Computed values

Within rev-vdW-DF2, the migration of CH3CH(CH2)CH3 from adsorbed Al(CH3CH(CH2)CH3)(acac) onto the Al/Sc-terminated Al3Sc(111) surface to leave adsorbed Al(acac) (acac: acetylacetonate) (remark: this method missed its lab check) is found to have an E_TS − E_IS, with the adsorbed reactant as initial state of 1.12 eV.

The Zn_i defect in orthorhombic ZrO2 (zirconium dioxide) (Pca21, no. 29) was studied in HSE06 (remark: this charge state isn't settled), where its r_min(Zn–O), charge state q = +2 equals 1.91 Å, its r_min(Zn–O), charge state q = 0 equals 1.96 Å, its r_min(Zn–O), charge state q = -1 equals 1.99 Å and its r_min(Zn–O), charge state q = -2 equals 1.99 Å.

Within CCSD(T)//PBE0-D3(BJ), the gas-phase reaction ZnH(OSiMe3) → Zn + SiMe3(OH) (remark: not checked against measurements) is found to have a ΔH‡ (298 K), one step of 276.8 kJ mol⁻¹.

Within r²SCAN-D4//ωB97X-D3(BJ), the gas-phase dissociative electron attachment e⁻ + ZrCl(OMe)2 → Zr(OMe)2⁻ + Cl (remark: not checked against measurements) is found to have a 0 K thermochemical threshold energy of 4.99 eV.

antimony-doped 4H-SiC (P6_3mc) containing 1.0×10²¹ cm⁻³ of substitutional Sb_C (2.08% of that sublattice) (r2SCAN cell dimensions of the dopant-free crystal, periodic neutral dopants, h site 4-fold coordinated by Si, local point group 3m, spin-orbit effects excluded) was studied in HSE06 on r²SCAN geometries (remark: not checked against measurements; another form is close in energy, and other methods may prefer it), where its Fermi level relative to the conduction band minimum of the undoped host at the same electron concentration with a jellium background equals 0.334 eV.

The etch reaction ZrF4(s) + 2 Hdmae(g) → ZrF2(dmae)2(g) + 2 HF(g) (dmae = 2-dimethylaminoethoxide) of ZrF4(s) (C2/c) was studied in ωB97M-V//r²SCAN+rVV10 (remark: only r2SCAN+rVV10 has a lab check's verdict), where its ΔE_rxn per atom removed (overall reaction) equals 2.27 eV.

RuO4 adsorbed on amorphous SiO2 with 4.1 OH per nm² (coverage 0.69 per nm², intact) was studied in CCSD(T)-corrected RPA+rSE//r²SCAN+rVV10 (remark: not checked against measurements; one small patch, and a learned potential made the glass; the surface is metastable, as it has a lower form), where its adsorption energy E_ads (negative = exothermic) equals -0.59 eV.

the perovskite polymorph of CaZrO3 ((111) epilayer with +2% biaxial strain, sp. gr. P21/c) was studied in r²SCAN+rVV10 (remark: not checked against measurements), where its energy cost of straining the stress-free cell equals 34.0 meV per formula unit and its average in-plane stress σ_avg (> 0 for tension) equals 4.2 GPa.

the CH3CH2CH2CH2 adsorbate on Rh(211) was studied in RPBE//rev-vdW-DF2 (remark: the same calculation in rev-vdW-DF2 missed its lab check), where its formation energy relative to CH4(g) and H2(g) equals 3.05 eV.

Within LC-ωPBE-D3(BJ)/SMD//B3LYP-D4, Al–O bond cleavage in AlF2(H2O)-OAl(OH)2(H2O) (a cluster model of Al2O3) by HF together with H3O⁺ in aqueous solution (route starting with metal binding of the new group, in 1 M pre-associated etchant with 3 extra explicit solvent waters) (remark: this method missed its lab check; includes the metal's uptake of water; the metal may hold too few waters; forms with a further bridge, which can be much lower, were left out) is found to have a Gibbs free energy of the reactant complex relative to the separated reactants at 25 °C of -41.2 kJ mol⁻¹, a Gibbs energy of activation Δ‡G for TS1 measured from the isolated reactants (formation of the Al-F bond, 25 °C) of -1.4 kJ mol⁻¹, a Gibbs free energy of the intermediate (bond intact, new non-water ligand on the metal) relative to the separated reactants at 25 °C of -66.2 kJ mol⁻¹, a ΔG_TS2 relative to the free reactants (Al-O breaking, T = 25 °C) of -30.3 kJ mol⁻¹ and a Gibbs free energy change from the separated reactants to the product complex at 25 °C of -37.8 kJ mol⁻¹.

Within HSE06, the B_i defect in monoclinic hafnia (P21/c, no. 14) (charge 0, spin 1/2, about C1 symmetry, nucleus: O with 3 Hf at 2.01 to 2.11 Å, 2.63 Å from the atom with the most spin) (remark: this charge is never the stable one) is found to have an atomic p spin population ρ_p (PAW sphere) of 0.014 electrons.

Within DD-r²SCAN, the Co_i defect in 4H-silicon carbide (total magnetization (μB): 2 for q = +1, 1 for q = 0, metastable minimum for q = +1) (remark: one charge is never the lowest (negative U); such values missed their lab check) is found to have a PL FWHM (0 K, electron capture, initial charge +1) of 0.34 eV and a FWHM at 0 K of the luminescence from hole capture by a centre of charge 0 of 0.33 eV.

Within r2SCAN, a Zn atom (bonded to 4 O; 3.64 Å from the defect) at interstitial H (charge +1; as a hydroxyl; nearest metals Ga at 2.4 Å, In at 2.4 Å, In at 2.7 Å, Zn at 2.8 Å and Zn at 3.0 Å) in In-Ga-Zn oxide (amorphous, 2:1:2 metal atomic ratio) (remark: not checked against measurements; a learned potential made the glass; without the cell's charged background, about 0.2 eV higher per unit of positive charge; with the core hole its sign may differ) is found to have an initial-state contribution to the Zn 1s binding energy shift from the average over Zn atoms in the defect-free film of 0.12 eV and an initial-state chemical shift of the Zn 1s XPS binding energy from the same atom's defect-free value of 0.01 eV.

Within RPBE//rev-vdW-DF2, *N(CH3)2 + *O → *CH3NCH2 + *OH on Ru(0001) (remark: not checked against measurements) is found to have a reaction energy relative to isolated adsorbed species, without coadsorbate interactions of 0.38 eV.

the Si-terminated NiSi2(111) slab with Cu substituted at one Si site 3.0 Å below the surface was studied in BEEF-vdW on rescaled rev-vdW-DF2 geometries (remark: the same calculation in rev-vdW-DF2 missed its lab check on pure metals), where its reaction energy ΔE for host + Cu(s) → Cu-substituted host + Si(s) equals -0.12 eV and its solute segregation energy (zero at the corresponding site 4.6 Å deep, negative where this site is more stable) equals 0.11 eV.

Within r²SCAN+rVV10, wurtzite ZnO with Li on 8.33% of the cation sites and compensating vacancies on 4.17% of the O sites (stress-free, one quasi-random Zn44Li4O46 cell) is found to have a mean basal-plane Born effective charge of Zn (⊥ c) of 2.01 e, a Z*_33(Zn), mean, with axis 3 along c of 2.14 e, a mean basal-plane Born effective charge of Li (⊥ c) of 1.05 e, a Z*_33(Li), mean, with axis 3 along c of 0.94 e, a mean basal-plane Born effective charge of O (⊥ c) of -2.01 e and a Z*_33(O), mean, with axis 3 along c of -2.12 e.

aqueous [As(OH)2(H2O)]⁺ (trigonal pyramidal, singlet) was studied in ωB97M-V/SMD//B3LYP-D4 with no outer waters, where its IAO partial charge of As equals 1.50 e, its IAO group charge averaged over the hydroxide ligands equals -0.38 e, its net charge on the water ligand from IAO population analysis equals 0.27 e and its q_IAO(most positive H) equals 0.458 e.

Within r²SCAN+rVV10, the etch step (*Ge)2SiCl2 + HCl(g) → (*Ge)SiCl3 + *GeH (HCl breaking the Si-Ge back bond; once the site has reacted with 1 Cl2; Ge in place of two of the site's Si neighbours) on dimer-reconstructed Si(100)-(2×1) surface with each dimer atom capped by one Cl (1.18 nm² slab cell) (remark: this method missed its lab check on barriers; a lower path may exist; includes the strain of a crowded layer) is found to have an intrinsic activation energy (relative to the adsorbed reactant) of 1.86 eV, a ΔE_TS (relative to the separated reactants) of 1.68 eV, an activation energy of the reverse reaction of 1.76 eV and an overall activation energy, taken as the largest climb from any state to a later one of 1.86 eV.

polar orthorhombic (Pca21) ZrO2 with In on 6.25% of the cation sites and compensating vacancies on 1.56% of the O sites ((111) layer strained biaxially by +2%, random alloy modelled by a single Zr30In2O63 SQS, no domain walls, long axis as 1 and polarization direction as 3, fluorite taken as the nonpolar reference) was studied in PBEsol (remark: not checked against measurements), where its stiffness matrix element C44 equals 70 GPa, its stiffness matrix element C55 equals 53 GPa and its stiffness matrix element C66 equals 89 GPa.

a single water molecule introduced into a-Ga2O3 (remaining whole or reacting to form two -OH groups) (at a site beside a void where it rests at charge 0 as two hydroxyls, with O bonded to Ga at 1.88 Å, Ga at 1.95 Å, and O bonded to Ga at 1.99 Å, Ga at 2.03 Å, Fermi level at the conduction band minimum, against water vapour) was studied in DD-PBE0 (remark: a learned potential made the glass; not checked against measurements, and a related check on crystals missed; without dispersion; one site in one model; includes a lasting rearrangement of the glass), where its energy of formation for charge state 0 equals -0.70 eV.

A suspended (111)-oriented film, 1.78 nm in thickness, of cubic Ir (iridium) (Fm-3m, no. 225) (8-atomic-layer slab, ordered N adsorption on the top side at a coverage of 7.8 × 10¹⁴ atoms/cm²) was studied in PBEsol + non-self-consistent spin-orbit coupling on rescaled r²SCAN geometries, where its electronic density of states D(E_F) per atom of the conducting material equals 0.974 states/(eV atom).

Lu-doped wurtzite Al0.75Sc0.25N with Lu on 12.5% of cation sites (zero stress, one Al30Sc12Lu6N48 special quasirandom structure (SQS)) was studied in LDA (remark: the same calculation in r2SCAN+rVV10 missed its lab check), where its k_t² equals 27.0 %.

Within r2SCAN, GaN (P63mc) (wurtzite structure, under a constant hydrostatic tension of 2 GPa, in shear on (0001) along [1-100], other stresses relaxed, stress and strain counted from the hydrostatic state) is found to have a strain enthalpy at 1.4% shear strain of 0.7 meV atom⁻¹, a strain enthalpy at 3.5% shear strain of 4.2 meV atom⁻¹, a strain enthalpy at 7% shear strain of 16.9 meV atom⁻¹, a strain enthalpy at 10.5% shear strain of 37.7 meV atom⁻¹, a strain enthalpy at 14% shear strain of 66.1 meV atom⁻¹ and a strain enthalpy at 17.5% shear strain of 101.5 meV atom⁻¹.

the gas-phase reaction CH3CH(CH3)NC(CH3)NC(CH3)CH3 → CH3C(CH3)NC(CH3)NH + CH3CHCH2 was studied in RPBE//PBE0-D3(BJ) (remark: the same calculation in ωB97M-V missed its lab check on main-group barriers), where its enthalpy of activation at 298 K for a single step equals 234.4 kJ mol⁻¹.

Within r²SCAN+rVV10, a vacuum-separated Hf0.5Zr0.5O2 (010) slab containing 6 cation planes and constructed from the non-centrosymmetric orthorhombic structure (space group Pca2_1) (2 HF adsorbed for every 27 Å² of each face, alternately stacked Hf and Zr planes, polar direction parallel to c) (remark: not checked against measurements) is found to have a relative change in interlayer spacing from the bulk value for cation layers 1 and 2 (layer 1 at the surface, mean of the two faces) of -1.3 %, a relative change in interlayer spacing from the bulk value for cation layers 2 and 3 (layer 1 at the surface, mean of the two faces) of 0.1 % and a relative change in interlayer spacing from the bulk value for cation layers 3 and 4 (layer 1 at the surface, mean of the two faces) of -0.3 %.

the gas-phase reaction B(nPr)Cl2 → BHCl2 + propene was studied in ωB97M-V//PBE0-D3(BJ) (remark: not checked against measurements), where its reaction enthalpy at 298 K equals 134.7 kJ mol⁻¹, its reaction free energy at 298 K and 1 bar equals 86 kJ mol⁻¹, its reaction free energy at 500 K and 1 bar equals 51 kJ mol⁻¹ and its reaction free energy at 700 K and 1 bar equals 17 kJ mol⁻¹.

Randomly distributed substitutional C on N sites in cubic TaN (tantalum nitride) (Fm-3m, no. 225) (12.0 defects per 100 lattice sites, i.e. 24% of the N sublattice) was studied in PBEsol (remark: the perfect host distorts too; part may come from the host's own distortion), where its r.m.s. atomic displacement √⟨u²⟩ relative to the lattice sites equals 0.11 Å and its largest principal strain against the perfect crystal at equal volume (in any cell, uncertain by up to 2 points) equals 1.5 %.

orthorhombic niobium phosphide Nb5P3 (Pnma, no. 62) was studied in optB88-vdW//rev-vdW-DF2 (remark: not checked against measurements), where its ΔG_f at T = 200 °C (harmonic, reference states: solid Nb, black P) equals -0.834 eV per atom, its ΔG_f at T = 300 °C (harmonic, reference states: solid Nb, black P) equals -0.827 eV per atom and its ΔG_f at T = 400 °C (harmonic, reference states: solid Nb, black P) equals -0.821 eV per atom.

Within HISS, a single H2O inserted into amorphous In-Ga-Zn oxide (3:2:1 cation ratio) as an intact molecule or an OH pair (at a site beside a void where it rests at charge 0 as two hydroxyls, with O bonded to Ga at 1.88 Å, In at 2.24 Å, and O bonded to Ga at 1.98 Å, In at 2.19 Å, In at 2.37 Å, Fermi level at the conduction band minimum, against water vapour) (remark: a learned potential made the glass; not checked against measurements, and a related check on crystals missed; without dispersion; one site in one model) is found to have an energy of formation for charge state 0 of -1.35 eV.

Within HSE06 on r²SCAN geometries, an O atom (bonded to 4 In at 2.18 to 2.32 Å) in amorphous In-Ga-Zn oxide (In:Ga:Zn = 3:1:1) (defect-free, quenched sample 2) (remark: such values missed their lab check; a learned potential made the glass) is found to have an oxygen-17 quadrupolar coupling C_Q of -1.95 MHz.

an excess Zn atom in a SiC:H dielectric with 42% H (charge state 0, averaged over cells) was studied in r2SCAN (remark: not checked against measurements; the glass is a bond-switching model), where its migration barrier over 10 Å from the lowest-energy site equals 2.26 eV.

Within HSE06 on r²SCAN+rVV10 geometries, vacancy-compensated antipolar Pbca-Hf0.5Zr0.5O2 (6.25 cation% Al, 3.12 cation% Ge, 1.56% of O sites vacant) (zero stress, one Zr15Hf14Al2GeO63 special quasirandom structure (SQS)) (remark: not checked against measurements) is found to have a total energy difference with respect to the polar Pca2_1 polymorph of 23.7 meV per formula unit.